1. Sr₂Au₆Si₃ in P6̄2m, hexagonal: r²SCAN average volume of strontium atoms by Bader partitioning 17.6 Å^3, average volume of gold atoms by Bader partitioning 24.7 Å^3, average volume of silicon atoms by Bader partitioning 15.0 Å^3
2. Rh₂ZnSn in Fm3̄m, cubic: r²SCAN average volume of rhodium atoms by Bader partitioning 17.0 Å^3, average volume of zinc atoms by Bader partitioning 11.0 Å^3, average volume of tin atoms by Bader partitioning 14.8 Å^3
3. LiNiN in Pmc2₁, orthorhombic: r²SCAN average volume of lithium atoms by Bader partitioning 3.3 Å^3, average volume of nickel atoms by Bader partitioning 18.3 Å^3, average volume of nitrogen atoms by Bader partitioning 16.7 Å^3
4. Au2Al2Sn in I4/mmm: r²SCAN average volume of gold atoms by Bader partitioning 29.6 Å^3, average volume of aluminum atoms by Bader partitioning 7.4 Å^3, average volume of tin atoms by Bader partitioning 23.3 Å^3
5. Ruddlesden-Popper barium orthostannate in I4/mmm, tetragonal: r²SCAN average volume of barium atoms by Bader partitioning 23.8 Å^3, average volume of tin atoms by Bader partitioning 9.7 Å^3, average volume of oxygen atoms by Bader partitioning 14.5 Å^3
6. Ta₅W₄Mn in P4/mmm, tetragonal: r²SCAN average volume of tantalum atoms by Bader partitioning 14.7 Å^3, average volume of tungsten atoms by Bader partitioning 18.7 Å^3, average volume of manganese atoms by Bader partitioning 14.5 Å^3
7. Ni₂Pd₈Zn in C2/m, monoclinic: r²SCAN average volume of nickel atoms by Bader partitioning 11.0 Å^3, average volume of palladium atoms by Bader partitioning 15.3 Å^3, average volume of zinc atoms by Bader partitioning 11.2 Å^3
8. ordered Zr₀.₅Ti₁.₅Ru in P4/mmm, tetragonal: r²SCAN average volume of zirconium atoms by Bader partitioning 21.0 Å^3, average volume of titanium atoms by Bader partitioning 11.3 Å^3, average volume of ruthenium atoms by Bader partitioning 21.0 Å^3